We ran MGGAC on orthorhombic intermetallic Ti3Cr5 (No. 65) and found that its density of states within about 0.2 eV of the Fermi level is 1.518 states/eV per atom.

We ran PBEsol on orthorhombic intermetallic Nd2Rh2Al (No. 71) (at 5 GPa) and found that its lattice constant a is 4.138 Å, its lattice constant b is 5.651 Å, its lattice constant c is 8.275 Å, its density is 8.947 g/cm³, its mean distance to the nearest neighbour is 2.667 Å and its mean distance from the Rh site to its 10 nearest neighbours is 2.838 Å.

When rhombohedral CsIF6 (No. 148) is calculated with PET-MAD-S 1.6 (machine-learned potential) (remark: without LO-TO splitting), the top optical phonon is 569 cm-1.

We ran MVS on tetragonal intermetallic NiPd2Fe (No. 123) (-1% biaxial strain in the (001) plane) (remark: doubtful) and found that its mean Fermi velocity is 3.611 10⁵ m/s.